Task: estimate the HSE06 (relaxed in HSE06) + transition-state theory with r²SCAN prefactors result for amorphous indium silicon zinc oxide (In:Si:Zn = 3:1:2 in atomic ratio) with interstitial hydrogen (145-atom supercell, sample 5) (remark: a learned potential made the glass; the activation energy is too high, to judge by measurements on In-Ga-Zn oxides; the highest saddle's energy is only estimated).
Answer: activation energy of the defect's diffusivity (charge +1, 100 to 400 °C) 1.16 eV and log10 of the diffusivity's Arrhenius prefactor in cm²/s (charge +1, 100 to 400 °C) -1.5